DFT results

formula; symmetry; method; remark; E_form [eV per atom]
VMoB2; Pmc21; r2SCAN+SOC; -; -0.72
Hf₂Rh₂Au; #127; HSE; doubtful: it includes the strain energy of another functional's geometry; -0.88
Fe3Co2Ga; C2/m; GGA-PBEsol; -; -0.08
NbTi₂SiC₄; #6; r²SCAN; doubtful: the cells may differ in a second way, such as a distortion that only some of them made, so their differences needn't come from the stated change; -0.22
Ti₃Nb₂Cr₂; #12; LDA; doubtful: it includes the strain energy of another functional's geometry; 0.09
TaMoW₂Se₈; #25; MACE-MPA-0 (machine-learned potential); doubtful: it includes the strain energy of another functional's geometry; -0.64
Y₄Zn₃Ga; #166; SevenNet-0 (machine-learned potential); -; -0.45
Hf₂Ta₅NbC₈; #160; GGA-PBEsol; -; -0.78